Simulation summary

## BiScS3 [No. 11], for T = 600 K
r²SCAN+rVV10 results
κph ∥ a: 1.2 W m⁻¹ K⁻¹
b-axis lattice thermal conductivity: 2.3 W m⁻¹ K⁻¹
phonon thermal conductivity parallel to c: 0.94 W m⁻¹ K⁻¹

## TbAl3(BO3)4 [R32], at 300 K
r²SCAN results
phononic part of the thermal conductivity: 10 W m⁻¹ K⁻¹
kL (no isotope scattering): 10 W m⁻¹ K⁻¹
κL at 100 nm grain size: 7.7 W m⁻¹ K⁻¹
lattice thermal diffusivity αL: 3.8 mm²/s
CV/V: 2.69 MJ/(m³ K)
heat-capacity-weighted relative anharmonic linewidth (% of phonon frequency): 1.0

## Li7UO6 [No. 146], for T = 300 K
r²SCAN+U results
κph ∥ a: 3.6 W m⁻¹ K⁻¹
b-axis lattice thermal conductivity: 3.6 W m⁻¹ K⁻¹
phonon thermal conductivity parallel to c: 4.8 W m⁻¹ K⁻¹

## LiSrSb [No. 62], for T = 600 K
r²SCAN+rVV10 results
phononic part of the thermal conductivity: 1.5 W m⁻¹ K⁻¹
kL (no isotope scattering): 1.6 W m⁻¹ K⁻¹
κL at 100 nm grain size: 1.3 W m⁻¹ K⁻¹
lattice thermal diffusivity αL: 1.0 mm²/s
CV/V: 1.50 MJ/(m³ K)
heat-capacity-weighted relative anharmonic linewidth (% of phonon frequency): 5.1

## Nb4Co5Bi5 [No. 82], for T = 300 K
r²SCAN results
κph ∥ a: 7.0 W m⁻¹ K⁻¹
b-axis lattice thermal conductivity: 7.0 W m⁻¹ K⁻¹
phonon thermal conductivity parallel to c: 8.1 W m⁻¹ K⁻¹

## Cd2GeSiAs4 [I-4], at 600 K
r²SCAN+rVV10 results
κph ∥ a: 3.1 W m⁻¹ K⁻¹
b-axis lattice thermal conductivity: 3.1 W m⁻¹ K⁻¹
phonon thermal conductivity parallel to c: 2.8 W m⁻¹ K⁻¹

## columbite MgNb2O6, for T = 300 K
r²SCAN results
κph ∥ a: 5.3 W m⁻¹ K⁻¹
b-axis lattice thermal conductivity: 5.0 W m⁻¹ K⁻¹
phonon thermal conductivity parallel to c: 8.2 W m⁻¹ K⁻¹

## Cu2MgMnS4 [No. 121], for T = 300 K
r²SCAN results
remark: metallic, and in good metals electrons carry most of the heat; the lattice part leaves out scattering by electrons, so may be too high
κph ∥ a: 8.9 W m⁻¹ K⁻¹
b-axis lattice thermal conductivity: 8.9 W m⁻¹ K⁻¹
phonon thermal conductivity parallel to c: 7.6 W m⁻¹ K⁻¹

## CsCl-type CsBr [No. 221], for T = 300 K
r²SCAN+rVV10 results
phononic part of the thermal conductivity: 1.2 W m⁻¹ K⁻¹
kL (no isotope scattering): 1.2 W m⁻¹ K⁻¹
κL at 100 nm grain size: 0.83 W m⁻¹ K⁻¹
lattice thermal diffusivity αL: 1.1 mm²/s
CV/V: 1.06 MJ/(m³ K)
heat-capacity-weighted relative anharmonic linewidth (% of phonon frequency): 4.6
experiment: thermal conductivity = 0.962 W/(m K) (298 K)

## Ce3AlVS7 [P63], at 600 K
r²SCAN results
phononic part of the thermal conductivity: 1.1 W m⁻¹ K⁻¹
kL (no isotope scattering): 1.1 W m⁻¹ K⁻¹
κL at 100 nm grain size: 0.91 W m⁻¹ K⁻¹
lattice thermal diffusivity αL: 0.59 mm²/s
CV/V: 1.80 MJ/(m³ K)
heat-capacity-weighted relative anharmonic linewidth (% of phonon frequency): 3.6

## BN [No. 216], for T = 600 K
r²SCAN results
phononic part of the thermal conductivity: 430 W m⁻¹ K⁻¹
kL (no isotope scattering): 650 W m⁻¹ K⁻¹
κL at 100 nm grain size: 230 W m⁻¹ K⁻¹
lattice thermal diffusivity αL: 86 mm²/s
CV/V: 4.98 MJ/(m³ K)
heat-capacity-weighted relative anharmonic linewidth (% of phonon frequency): 0.14

## SrCaZnP2 [No. 36], for T = 600 K
r²SCAN results
phononic part of the thermal conductivity: 1.6 W m⁻¹ K⁻¹
kL (no isotope scattering): 1.6 W m⁻¹ K⁻¹
κL at 100 nm grain size: 1.3 W m⁻¹ K⁻¹
lattice thermal diffusivity αL: 0.93 mm²/s
CV/V: 1.74 MJ/(m³ K)
heat-capacity-weighted relative anharmonic linewidth (% of phonon frequency): 4.6

## CdBeSe2 [No. 33], for T = 300 K
r²SCAN results
κph ∥ a: 6.1 W m⁻¹ K⁻¹
b-axis lattice thermal conductivity: 7.1 W m⁻¹ K⁻¹
phonon thermal conductivity parallel to c: 6.7 W m⁻¹ K⁻¹

## RbEuSiS4 [No. 19], for T = 300 K
r²SCAN+rVV10 results
phononic part of the thermal conductivity: 0.80 W m⁻¹ K⁻¹
kL (no isotope scattering): 0.81 W m⁻¹ K⁻¹
κL at 100 nm grain size: 0.64 W m⁻¹ K⁻¹
lattice thermal diffusivity αL: 0.57 mm²/s
CV/V: 1.42 MJ/(m³ K)
heat-capacity-weighted relative anharmonic linewidth (% of phonon frequency): 2.6

## Sr4Ru4O11 [P1], at 300 K
r²SCAN results
κph ∥ a: 1.7 W m⁻¹ K⁻¹
b-axis lattice thermal conductivity: 1.8 W m⁻¹ K⁻¹
phonon thermal conductivity parallel to c: 1.6 W m⁻¹ K⁻¹

## L12 PdCu3, for T = 600 K
r²SCAN results
remark: metallic, and in good metals electrons carry most of the heat; by r2SCAN, their part is 270 W/(m K) at 300 K; the lattice part leaves out scattering by electrons, so may be too high
phononic part of the thermal conductivity: 3.2 W m⁻¹ K⁻¹
kL (no isotope scattering): 3.2 W m⁻¹ K⁻¹
κL at 100 nm grain size: 2.8 W m⁻¹ K⁻¹
lattice thermal diffusivity αL: 0.96 mm²/s
CV/V: 3.30 MJ/(m³ K)
heat-capacity-weighted relative anharmonic linewidth (% of phonon frequency): 4.6